* Ag1 Fe2 Pd8 (C2/m, no. 12): r²SCAN resistivity × MFP, worst axis 18.5 ×10⁻¹⁶ Ω m², spin polarization P of the electric current 62 %
* Ag1 Ba1 In1 Te3 (P2_1/m, no. 11): r2SCAN+rVV10 Ag 4d orbital occupancy per atom 9.9, occupied Ag 4d band center relative to the valence band maximum -4.27 eV, Ba 5p orbital occupancy per atom 6.0, occupied Ba 5p band center relative to the valence band maximum -13.54 eV, In 5s orbital occupancy per atom 1.1, occupied In 5s band center relative to the valence band maximum -5.92 eV
* Ba11 O24 Os4 (I4_1/a, no. 88): r²SCAN linear pressure coefficient of E_g -1.5 meV/GPa, theoretical slope of E_g versus the natural logarithm of volume 0.14 eV, theoretical hydrostatic deformation potential of the lowest direct gap (dE/d ln V) 0.06 eV, logarithmic derivative of the magnetic moment with respect to volume 0.13, hydrostatic bulk modulus 91.9 GPa
* GdMo5O8 (P21/c): r2SCAN+U mean Bader effective charge Q_B of Gd 2.22 e, mean Bader effective charge Q_B of Mo 1.58 e, mean Bader effective charge Q_B of O -1.26 e
* La2 Pd5 Sn2 (P4/mmm, no. 123): r²SCAN density of states at the Fermi energy including spin-orbit interaction 0.47 per eV per atom
* Cl6 Hg3 Pu1 S2 (C2/m, no. 12): r2SCAN+rVV10 effective mass of electrons at an angle of 3° to the crystallographic a axis 29 m0
* CrMnRu (Imma): r²SCAN reflectance at 450 nm 64 %, reflectance at 550 nm 64 %, reflectance at 633 nm 67 %, reflectance at 650 nm 68 %
* Sc4Ni2Sn5 (P2/m): r²SCAN mean Bader atomic volume of scandium 11.8 Å^3, mean Bader atomic volume of nickel 18.8 Å^3, mean Bader atomic volume of tin 28.3 Å^3
* In1 Te2 Zr1 (P-3m1, no. 164): r2SCAN+rVV10 PDOS(E_F) of indium 5s orbitals per eV per atom of In 0.044, PDOS(E_F) of indium 5p orbitals per eV per atom of In 0.29, PDOS(E_F) of zirconium 4d orbitals per eV per atom of Zr 1.01, PDOS(E_F) of tellurium 5s orbitals per eV per atom of Te 0.011, PDOS(E_F) of tellurium 5p orbitals per eV per atom of Te 0.087
* B1 Co2 Ir1 Sc1 (P4/mmm, no. 123): r²SCAN resistivity × MFP, worst axis 26.6 ×10⁻¹⁶ Ω m²
* Ca2Pt3ZnGe4 (P-4m2): r²SCAN spectral width of the hyperbolic regime 0.00 eV, average interband ε₂ between 800 and 2500 nm 30
* Co1 Gd2 Sn4 (Amm2, no. 38): r²SCAN magnetic moment per atom 0.00 μB per atom
* C12H12CdI2N2 (C2/c, no. 15): r2SCAN+rVV10 effective electron mass m*_e (∥ [101]) 0.63 m0, electron effective mass along [010] 0.88 m0, electron effective mass m_e* at 8° to [10−1] 12 m0
* Ba2PbB2S6 (C2/m): r2SCAN+rVV10 electron band mass 0.48 m0
* Co1 F8 La2 (C2/m, no. 12): HSE06 theoretical minimum direct band gap 5.08 eV
* Rb2PdC2 (P-3m1): GW (G0W0@r2SCAN) QP weight at the VBM 0.71, quasiparticle weight at the conduction band minimum 0.78